tetragonal barium titanate (110) (distorted by relaxation)/1L tungsten disulfide by r2SCAN+rVV10 (remark: this method missed its lab check) -> optical permittivity ε<sub>opt</sub> of the film material (bulk crystal, along the film normal) 5.81
SiC<sub>2</sub>N<sub>4</sub>(111) (distorted by relaxation)/1L tungsten disulfide by r2SCAN+rVV10 (remark: this method missed its lab check) -> optical permittivity ε<sub>opt</sub> of the film material (bulk crystal, along the film normal) 2.49
SiC<sub>2</sub>N<sub>4</sub>(100) (distorted by relaxation)/iron(100) by r2SCAN+rVV10 (remark: this method missed its lab check) -> optical permittivity ε<sub>opt</sub> of the film material (bulk crystal, along the film normal) 2.49